1. a-SiO$_{2}$ terminated by OH at an areal density of 4.1 nm⁻², band of the antisymmetric Si-O stretch of O bonded to two Si (one mode per cell) at the reacting site after the step O-H* + SiMe3(NEt2) → O-SiMe2(NEt2)* + CH4, 1.5 nm² cell: rev-vdW-DF2 (remark: one small patch, and a learned potential made the glass; the product may have lower forms) mean length of the stretching bonds 1.628 Å